Calculated properties

| crystal | space group | case | method | remark | result |
|---|---|---|---|---|---|
| Ti4Cr2C3N3 | P3m1, trigonal | neutral Ti_Cr center (next to 3 C and 3 N), periodic cell with 48 atoms | DFT (PBEsol) | - | density of states within about 0.4 eV of the Fermi energy 0.366 states/eV per atom; spin polarization near the Fermi level 16.65 %; net spin magnetic moment per cell 13.95 μB; largest single-site spin moment (m_max) 2.005 μB |
| La2Ni2Ga | Cmmm, orthorhombic | (110) face, d_slab = 11.3 Å | PET-OMat-S (machine-learned potential) | - | surface energy γ 0.95 J/m^2 |
| W2Si | Fddd, orthorhombic | - | N12 | doubtful: it includes the strain energy of another functional's geometry | formation energy per atom -0.24 eV/atom |
| Zr4NiSi4 | C2/m | neutral Zr vacancy (next to 3 Ni, 6 Si and 5 Zr), 27-atom cell | DFT (PBEsol) | doubtful: the average over energy may be far from the value at the Fermi level itself, and can even change the other way | density of states within about 0.4 eV of the Fermi energy 0.490 states/eV per atom |
| fluorite-type nickel disilicide | - | Rh_Si center, 1 of 32 replaced | r²SCAN+rVV10+SOC | - | density of states within about 0.4 eV of the Fermi energy 0.229 states/eV per atom |
| Ti2GaC MAX phase | P63/mmc | - | HSE06 hybrid DFT | - | density of states within about 0.4 eV of the Fermi energy 0.261 states/eV per atom |
| ruthenium tetracarbonyl | Ibam, orthorhombic | - | PBE0 | - | calculated widest gap in the density of states around EF 3.844 eV; calculated energy of the lowest unoccupied state relative to the highest occupied state 3.844 eV |
| Pb6S5Te | P2/m, monoclinic | (110) face, d_slab = 3.7 Å | HSEsol+SOC | - | calculated smallest valence-to-conduction band gap at the same k-point 0.776 eV |
| PbClI | P3m1 | sheet, 1 layer | HSE12 | doubtful | VBM depth below vacuum 7.51 eV |
| ScHf2NbO8 | I-4 | neutral O vacancy (3-fold site), 24-atom cell | DFT-LDA | doubtful: a missing or small moment may come from starting with too little spin, or none | net spin magnetic moment per cell 0.001 μB; largest single-site spin moment (m_max) 0.000 μB |
| Y3Cu4Zn2 | C2/m, monoclinic | (110) face, d_slab = 15.5 Å | r2SCAN meta-GGA | - | work function 3.57 eV |
| CuAsO4 | I41md, tetragonal | (110) face, d_slab = 4.5 Å | r2SCAN meta-GGA | - | calculated band gap Eg 0.98 eV |
| cubic perovskite BaMoO3 | Pm-3m, cubic | Na_Ba center, with 25% sodium | HSE06 hybrid DFT | - | density of states within about 0.4 eV of the Fermi energy 0.272 states/eV per atom |
| ordered Mg0.5Cd0.5S0.75Se0.25 | R3m, rhombohedral | neutral V_Se center, periodic cell with 32 atoms | DD-RSH-CAM | - | calculated widest gap in the density of states around EF 2.524 eV; calculated energy of the lowest unoccupied state relative to the highest occupied state 2.524 eV |
| InGaMgO4 | R3m, rhombohedral | neutral Mg_Ga center, 28 atoms per supercell, pure elements as reference | r2SCAN meta-GGA | - | formation energy E_f 0.36 eV |
| ordered AgGaS1.5Te0.5 | C2, monoclinic | Ge_Ga center, 1 of 8 replaced | DFT-LDA | doubtful: it includes the strain energy of another functional's geometry | ΔE_sub 1.64 eV |
| Ir5CuAl4 | P4/mmm, tetragonal | (110) face, d_slab = 6.3 Å | r2SCAN meta-GGA | - | density of states within about 0.2 eV of the Fermi energy 0.686 states/eV per atom |
| Y6As5Bi | C2/m, monoclinic | neutral O_i center, periodic cell with 36 atoms | r2SCAN meta-GGA | - | density of states within about 0.4 eV of the Fermi energy 0.095 states/eV per atom |
| Li2IrBr4Cl2 | P-1, triclinic | - | rev-vdW-DF2 | - | volume per atom 23.0 Å³/atom |
| Mo3S5Te | - | P_S center (site 3 of 5) in a sheet, 1 of 15 replaced | HSEsol | doubtful | VBM depth below vacuum 5.63 eV |
| AuCu5 | P-62m | (10-10) surface, 11.7 Å film | HSE06 hybrid DFT | - | density of states within about 0.2 eV of the Fermi energy 0.207 states/eV per atom |
| Sc4Rh8TlInAl2 | I4/mmm, tetragonal | - | DFT (PBEsol) | - | calculated band gap Eg 0.00 eV |
| Y5Ni2Bi | Fmmm, orthorhombic | neutral Ni_i center, periodic cell with 32 atoms | DFT (PBEsol) | - | density of states within about 0.4 eV of the Fermi energy 0.965 states/eV per atom |
| KRuTeO6 | P312, trigonal | - | HSE06 hybrid DFT | not the ground state | calculated band gap Eg 1.75 eV |